| Compound | Space group | Method | Remark | Formation energy referenced to the Fm3̄m phases of K₂ReI₆ and K₂ReCl₆ [meV per atom] |
|---|---|---|---|---|
| K2ReI3Cl3 | Fmm2 | r²SCAN | doubtful: it includes the strain energy of another functional's geometry | 23.27 |